Simulation summary

[rev-vdW-DF2] Ge₄SSe₂Te (Pm): lattice parameter a = 4.444 angstrom, unit cell dimension b = 3.923 angstrom, c-axis lattice parameter = 11.13 angstrom, theoretical density = 5.203 g cm⁻³, avg. NN distance rNN = 2.556 angstrom, lattice parameter β (conventional cell) = 90.43 deg
[PBEsol] TiTa₃NbC₅ (R3m), uniaxially strained by -3% along [0001]: lattice parameter a = 3.151 angstrom, c-axis lattice parameter = 37.08 angstrom, theoretical density = 11.62 g cm⁻³, avg. NN distance rNN = 2.192 angstrom, shortest center-to-vertex distance in the Nb coordination polyhedron = 2.211 angstrom, first-shell Nb bond distance (max.) = 2.220 angstrom
[rVV10] Ga₂B₂N₃As (Pmm2), at 1 GPa: lattice parameter a = 3.096 angstrom, unit cell dimension b = 6.818 angstrom, c-axis lattice parameter = 5.422 angstrom, theoretical density = 4.034 g cm⁻³, avg. NN distance rNN = 1.725 angstrom, shortest center-to-vertex distance in the B coordination polyhedron = 1.482 angstrom
[PBEsol] GaAlAsP (Pmm2), at 1.5 GPa: lattice parameter a = 3.908 angstrom, unit cell dimension b = 3.911 angstrom, c-axis lattice parameter = 5.526 angstrom, theoretical density = 3.983 g cm⁻³, avg. NN distance rNN = 2.379 angstrom, shortest center-to-vertex distance in the P coordination polyhedron = 2.365 angstrom